DFT results

[LDA] lutetium niobate (LuNbO4) (Cmc21, No. 36): calculated band gap = 2.70 eV
[HSEsol] InGa3Al3Sb7 (R3m, No. 160): calculated band gap = 0.57 eV
[HSE06] ordered Ge0.125Si0.875 (Cm, No. 8), (001) in-plane biaxial strain of -2.4%, no out-of-plane cell relaxation: calculated band gap = 0.87 eV
[r²SCAN] Si6MoWCo4 (I4/mmm): calculated band gap = 0.00 eV